The (100) surface plane of In4AlP2Sb3 in No. 5 (9.7 Å thick film) was studied in HSE12s+SOC, where its ionization energy equals 4.58 eV.
The (11-20) surface plane of PbSnTe2 in No. 160 (6.6 Å thick film) was studied in MS2, where its ionization energy equals 4.53 eV.
The (0001) surface of SiGe in P-6m2 (12.9 Å film, hydrogen-capped) was studied in GGA-PBEsol, where its ionization energy equals 4.35 eV.
Within GGA-PBEsol, the (110) surface of BeCd2O3 in Cmc21 (5.0 Å film) is found to have an ionization energy of 5.50 eV.
Within HSE06+D3, a two-dimensional (2D) nanosheet of BiTe2Br4 in No. 2 (2 ML) is found to have an ionization energy of 7.14 eV.
Within SG4, the (11-20) surface plane of CdZn2S2Te in No. 156 (8.1 Å thick film) is found to have an ionization energy of 5.39 eV.
The (001) surface plane of LaSe2 (lanthanum diselenide) in No. 14 (16.8 Å thick film) was studied in DFT-LDA, where its ionization energy equals 4.82 eV.
The (11-20) surface plane of Hg2ZnTe3 in No. 156 (9.0 Å thick film) was studied in r2SCAN+D3(BJ)-ATM, where its ionization energy equals 5.23 eV.
The (11-20) surface plane of MgLuAlO4 in No. 160 (8.4 Å thick film) was studied in r²SCAN, where its ionization energy equals 5.54 eV.
The (010) surface plane of CsZnInP2 in No. 12 (4.2 Å thick film) was studied in BEEF-vdW, where its ionization energy equals 4.11 eV.
Within HSE, the (11-20) surface plane of RaCd2P2 in No. 164 (4.4 Å thick film) is found to have an ionization energy of 4.09 eV.
The S_Br defect in a sheet of RhTeBr (1 in every 12 substituted) was studied in mTASK (remark: doubtful), where its ionization energy equals 5.32 eV.